The nearest metal to an H on metal at interstitial H (charge -1) in amorphous In-Ga-Zn-O (In:Ga:Zn = 4:1:1) was studied in HSE06 on r2SCAN geometries (remark: such values missed their lab check, which had only other elements; a learned potential made the glass; some sites aren't minima in HSE06; some sites include a lasting rearrangement of the glass; most sites probably have a lower form), where its 11-site mean of the magnitude of C_Q = eQV_zz/h for In-115 where the atom in question is In equals 271 MHz, its smallest ¹¹⁵In NMR quadrupolar coupling magnitude C_Q among 11 sites where the atom in question is indium equals 176 MHz, its unsigned quadrupolar coupling C_Q of the ¹¹⁵In nucleus, greatest value among 11 sites where the species is In equals 397 MHz, its site-to-site variation in the absolute ¹¹⁵In quadrupole coupling constant C_Q (1σ, 11 indium sites) equals 66 MHz, its size of the quadrupole coupling C_Q of ¹¹⁵In (mean over the 5 sites where it's bonded to 4 O and 1 H) equals 248 MHz and its size of the quadrupole coupling C_Q of ¹¹⁵In (mean over the 6 sites where it's bonded to 5 O and 1 H) equals 291 MHz. Within r²SCAN, a metal with a share of the trapped electrons at interstitial H (charge -1; with two electrons trapped on metals) in amorphous In-Ga-Zn-O (In:Ga:Zn = 3:1:2) (remark: such values missed their lab check, which had only other elements; a learned potential made the glass; most sites may ionize in a larger cell; some sites aren't minima in HSE06; some sites include a lasting rearrangement of the glass; most sites are probably less stable than at charge +1) is found to have a 28-site mean of the magnitude of C_Q = eQV_zz/h for In-115 where the atom in question is In of 266 MHz, a smallest ¹¹⁵In NMR quadrupolar coupling magnitude C_Q among 28 sites where the atom in question is indium of 93 MHz, an unsigned quadrupolar coupling C_Q of the ¹¹⁵In nucleus, greatest value among 28 sites where the species is In of 419 MHz, a site-to-site variation in the absolute ¹¹⁵In quadrupole coupling constant C_Q (1σ, 28 indium sites) of 89 MHz, a ¹¹⁵In NMR quadrupolar coupling magnitude abs(C_Q), averaged over the 10 sites with 3 In–O bonds each of 334 MHz and a ¹¹⁵In NMR quadrupolar coupling magnitude abs(C_Q), averaged over the 12 sites with 4 In–O bonds each of 263 MHz. A metal with a share of the trapped electrons at an O vacancy holding one H (charge -1; with two electrons trapped on metals) in amorphous In-Zn mixed oxide with a molar In-to-Zn ratio of 1:2 was studied in LAK on r2SCAN geometries (remark: such values missed their lab check, which had only other elements; a learned potential made the glass; most sites may ionize in a larger cell; most sites are probably less stable than at charge +1), where its 7-site mean of the magnitude of C_Q = eQV_zz/h for In-115 where the atom in question is In equals 260 MHz, its smallest ¹¹⁵In NMR quadrupolar coupling magnitude C_Q among 7 sites where the atom in question is indium equals 213 MHz, its unsigned quadrupolar coupling C_Q of the ¹¹⁵In nucleus, greatest value among 7 sites where the species is In equals 294 MHz and its site-to-site variation in the absolute ¹¹⁵In quadrupole coupling constant C_Q (1σ, 7 indium sites) equals 27 MHz. A metal with a share of the trapped electrons at interstitial H (charge -1; with two electrons trapped on metals) in amorphous In-Zn mixed oxide with a molar In-to-Zn ratio of 2:1 was studied in r²SCAN (remark: such values missed their lab check, which had only other elements; a learned potential made the glass; most sites may ionize in a larger cell; some sites aren't minima in HSE06; most sites include a lasting rearrangement of the glass; most sites are probably less stable than at charge +1), where its 13-site mean of the magnitude of C_Q = eQV_zz/h for In-115 where the atom in question is In equals 222 MHz, its smallest ¹¹⁵In NMR quadrupolar coupling magnitude C_Q among 13 sites where the atom in question is indium equals 81 MHz, its unsigned quadrupolar coupling C_Q of the ¹¹⁵In nucleus, greatest value among 13 sites where the species is In equals 431 MHz, its site-to-site variation in the absolute ¹¹⁵In quadrupole coupling constant C_Q (1σ, 13 indium sites) equals 103 MHz, its ¹¹⁵In NMR quadrupolar coupling magnitude abs(C_Q), averaged over the 3 sites with 3 In–O bonds each equals 243 MHz and its ¹¹⁵In NMR quadrupolar coupling magnitude abs(C_Q), averaged over the 6 sites with 4 In–O bonds each equals 271 MHz. A metal with a share of the trapped electrons at interstitial H (charge -1; with two electrons trapped on metals) in amorphous In-Ga mixed oxide with a molar In-to-Ga ratio of 3:1 was studied in HSE06 on r2SCAN geometries (remark: such values missed their lab check, which had only other elements; a learned potential made the glass; most sites may ionize in a larger cell; some sites aren't minima in HSE06; some sites include a lasting rearrangement of the glass; most sites are probably less stable than at charge +1), where its ¹¹⁵In NMR quadrupolar coupling magnitude abs(C_Q), averaged over the 7 sites with 5 In–O bonds each equals 205 MHz. Within r²SCAN, a metal with a share of the trapped electrons at an O vacancy (charge 0) in amorphous In-Ga-Zn-O (In:Ga:Zn = 2:1:1) (remark: such values missed their lab check, which had only other elements; a learned potential made the glass; some sites may ionize in a larger cell; some sites include a lasting rearrangement of the glass) is found to have a 29-site mean of the magnitude of C_Q = eQV_zz/h for In-115 where the atom in question is In of 232 MHz, a smallest ¹¹⁵In NMR quadrupolar coupling magnitude C_Q among 29 sites where the atom in question is indium of 129 MHz, an unsigned quadrupolar coupling C_Q of the ¹¹⁵In nucleus, greatest value among 29 sites where the species is In of 405 MHz, a site-to-site variation in the absolute ¹¹⁵In quadrupole coupling constant C_Q (1σ, 29 indium sites) of 75 MHz, a ¹¹⁵In NMR quadrupolar coupling magnitude abs(C_Q), averaged over the 5 sites with 3 In–O bonds each of 270 MHz and a ¹¹⁵In NMR quadrupolar coupling magnitude abs(C_Q), averaged over the 16 sites with 4 In–O bonds each of 229 MHz. Within r²SCAN, a metal with a share of the trapped electrons at an O vacancy (charge 0) in amorphous In-Zn mixed oxide with a molar In-to-Zn ratio of 1:1 (remark: such values missed their lab check, which had only other elements; a learned potential made the glass; some sites may ionize in a larger cell; some sites aren't minima in HSE06; some sites include a lasting rearrangement of the glass) is found to have a ¹¹⁵In NMR quadrupolar coupling magnitude abs(C_Q), averaged over the 4 sites with 5 In–O bonds each of 182 MHz. Within r²SCAN, a metal with a share of the trapped electrons at interstitial H (charge -1; with two electrons trapped on metals) in amorphous In-Ga-Zn-O (In:Ga:Zn = 1:3:2) (remark: such values missed their lab check, which had only other elements; a learned potential made the glass; some sites may ionize in a larger cell; some sites include a lasting rearrangement of the glass; most sites are probably less stable than at charge +1) is found to have a 14-site mean of the magnitude of C_Q = eQV_zz/h for In-115 where the atom in question is In of 317 MHz, a smallest ¹¹⁵In NMR quadrupolar coupling magnitude C_Q among 14 sites where the atom in question is indium of 186 MHz, an unsigned quadrupolar coupling C_Q of the ¹¹⁵In nucleus, greatest value among 14 sites where the species is In of 508 MHz, a site-to-site variation in the absolute ¹¹⁵In quadrupole coupling constant C_Q (1σ, 14 indium sites) of 100 MHz, a ¹¹⁵In NMR quadrupolar coupling magnitude abs(C_Q), averaged over the 5 sites with 3 In–O bonds each of 289 MHz and a ¹¹⁵In NMR quadrupolar coupling magnitude abs(C_Q), averaged over the 6 sites with 4 In–O bonds each of 353 MHz. A metal with a share of the trapped electrons at interstitial H (charge -1; with two electrons trapped on metals) in amorphous In-Ga-Zn-O (In:Ga:Zn = 2:3:1) was studied in r²SCAN (remark: such values missed their lab check, which had only other elements; a learned potential made the glass; most sites may ionize in a larger cell; some sites include a lasting rearrangement of the glass; most sites are probably less stable than at charge +1), where its 7-site mean of the magnitude of C_Q = eQV_zz/h for In-115 where the atom in question is In equals 252 MHz, its smallest ¹¹⁵In NMR quadrupolar coupling magnitude C_Q among 7 sites where the atom in question is indium equals 155 MHz, its unsigned quadrupolar coupling C_Q of the ¹¹⁵In nucleus, greatest value among 7 sites where the species is In equals 341 MHz and its site-to-site variation in the absolute ¹¹⁵In quadrupole coupling constant C_Q (1σ, 7 indium sites) equals 65 MHz. The nearest metal to an H on metal at interstitial H (charge -1) in amorphous In-Ga mixed oxide with a molar In-to-Ga ratio of 1:2 was studied in r²SCAN (remark: such values missed their lab check, which had only other elements; a learned potential made the glass; some sites include a lasting rearrangement of the glass; most sites probably have a lower form), where its 4-site mean of the magnitude of C_Q = eQV_zz/h for In-115 where the atom in question is In equals 260 MHz, its smallest ¹¹⁵In NMR quadrupolar coupling magnitude C_Q among 4 sites where the atom in question is indium equals 205 MHz, its unsigned quadrupolar coupling C_Q of the ¹¹⁵In nucleus, greatest value among 4 sites where the species is In equals 368 MHz and its site-to-site variation in the absolute ¹¹⁵In quadrupole coupling constant C_Q (1σ, 4 indium sites) equals 75 MHz. The nearest metal to an H on metal at interstitial H (charge -1) in amorphous In-Ga-Zn oxide (In:Ga:Zn = 3:2:1) was studied in HSE06 on r2SCAN geometries (remark: such values missed their lab check, which had only other elements; a learned potential made the glass; some sites aren't minima in HSE06; most sites probably have a lower form), where its 4-site mean of the magnitude of C_Q = eQV_zz/h for In-115 where the atom in question is In equals 291 MHz, its smallest ¹¹⁵In NMR quadrupolar coupling magnitude C_Q among 4 sites where the atom in question is indium equals 181 MHz, its unsigned quadrupolar coupling C_Q of the ¹¹⁵In nucleus, greatest value among 4 sites where the species is In equals 496 MHz and its site-to-site variation in the absolute ¹¹⁵In quadrupole coupling constant C_Q (1σ, 4 indium sites) equals 142 MHz. The nearest metal to an H on metal at an O vacancy holding two H (charge 0) in non-crystalline InGaZnO4 formed by cooling at 3 kelvin per picosecond was studied in HSE06 on r2SCAN geometries (remark: such values missed their lab check, which had only other elements; a learned potential made the glass; some sites include a lasting rearrangement of the glass), where its 5-site mean of the magnitude of C_Q = eQV_zz/h for In-115 where the atom in question is In equals 303 MHz, its smallest ¹¹⁵In NMR quadrupolar coupling magnitude C_Q among 5 sites where the atom in question is indium equals 163 MHz, its unsigned quadrupolar coupling C_Q of the ¹¹⁵In nucleus, greatest value among 5 sites where the species is In equals 418 MHz and its site-to-site variation in the absolute ¹¹⁵In quadrupole coupling constant C_Q (1σ, 5 indium sites) equals 106 MHz. Within r²SCAN, a metal with a share of the trapped electrons at interstitial H (charge -1; with two electrons trapped on metals) in amorphous In-Ga-Zn-O (In:Ga:Zn = 2:2:1) (remark: such values missed their lab check, which had only other elements; a learned potential made the glass; some sites may ionize in a larger cell; some sites aren't minima in HSE06; some sites include a lasting rearrangement of the glass; most sites are probably less stable than at charge +1) is found to have a 39-site mean of the magnitude of C_Q = eQV_zz/h for In-115 where the atom in question is In of 260 MHz, a smallest ¹¹⁵In NMR quadrupolar coupling magnitude C_Q among 39 sites where the atom in question is indium of 114 MHz, an unsigned quadrupolar coupling C_Q of the ¹¹⁵In nucleus, greatest value among 39 sites where the species is In of 468 MHz, a site-to-site variation in the absolute ¹¹⁵In quadrupole coupling constant C_Q (1σ, 39 indium sites) of 81 MHz, a ¹¹⁵In NMR quadrupolar coupling magnitude abs(C_Q), averaged over the 10 sites with 3 In–O bonds each of 306 MHz and a ¹¹⁵In NMR quadrupolar coupling magnitude abs(C_Q), averaged over the 18 sites with 4 In–O bonds each of 260 MHz. Within HSE06 on r2SCAN geometries, the nearest metal to an H on metal at interstitial H (charge -1) in amorphous In-Ga-Zn-O (In:Ga:Zn = 4:2:3) (remark: such values missed their lab check, which had only other elements; a learned potential made the glass; some sites include a lasting rearrangement of the glass; most sites probably have a lower form) is found to have a 14-site mean of the magnitude of C_Q = eQV_zz/h for In-115 where the atom in question is In of 252 MHz, a smallest ¹¹⁵In NMR quadrupolar coupling magnitude C_Q among 14 sites where the atom in question is indium of 92 MHz, an unsigned quadrupolar coupling C_Q of the ¹¹⁵In nucleus, greatest value among 14 sites where the species is In of 452 MHz, a site-to-site variation in the absolute ¹¹⁵In quadrupole coupling constant C_Q (1σ, 14 indium sites) of 105 MHz, a size of the quadrupole coupling C_Q of ¹¹⁵In (mean over the 6 sites where it's bonded to 4 O and 1 H) of 316 MHz and a size of the quadrupole coupling C_Q of ¹¹⁵In (mean over the 8 sites where it's bonded to 5 O and 1 H) of 205 MHz. A metal with a share of the trapped electrons at interstitial H (charge -1; with two electrons trapped on metals) in amorphous In-Ga-Zn oxide (In:Ga:Zn = 1:1:4) was studied in HSE06 on r2SCAN geometries (remark: such values missed their lab check, which had only other elements; a learned potential made the glass; some sites may ionize in a larger cell; some sites aren't minima in HSE06; some sites include a lasting rearrangement of the glass; most sites are probably less stable than at charge +1), where its 16-site mean of the magnitude of C_Q = eQV_zz/h for In-115 where the atom in question is In equals 323 MHz, its smallest ¹¹⁵In NMR quadrupolar coupling magnitude C_Q among 16 sites where the atom in question is indium equals 174 MHz, its unsigned quadrupolar coupling C_Q of the ¹¹⁵In nucleus, greatest value among 16 sites where the species is In equals 500 MHz, its site-to-site variation in the absolute ¹¹⁵In quadrupole coupling constant C_Q (1σ, 16 indium sites) equals 106 MHz, its ¹¹⁵In NMR quadrupolar coupling magnitude abs(C_Q), averaged over the 8 sites with 3 In–O bonds each equals 352 MHz and its ¹¹⁵In NMR quadrupolar coupling magnitude abs(C_Q), averaged over the 7 sites with 4 In–O bonds each equals 304 MHz. A metal with a share of the trapped electrons at an O vacancy holding one H (charge -1; with two electrons trapped on metals) in amorphous In-Ga-Zn-O (In:Ga:Zn = 1:4:1) was studied in LAK on r2SCAN geometries (remark: such values missed their lab check, which had only other elements; a learned potential made the glass; some sites include a lasting rearrangement of the glass; most sites are probably less stable than at charge +1), where its 4-site mean of the magnitude of C_Q = eQV_zz/h for In-115 where the atom in question is In equals 313 MHz, its smallest ¹¹⁵In NMR quadrupolar coupling magnitude C_Q among 4 sites where the atom in question is indium equals 145 MHz, its unsigned quadrupolar coupling C_Q of the ¹¹⁵In nucleus, greatest value among 4 sites where the species is In equals 525 MHz and its site-to-site variation in the absolute ¹¹⁵In quadrupole coupling constant C_Q (1σ, 4 indium sites) equals 158 MHz.